formula	symmetry	case	theory	volume [Å³ per atom]
Ca3O2	Fddd	-	DFT (r2SCAN)	18.1
Ac2Zn3P4	P21/m	no spin	r2SCAN+rVV10	22.4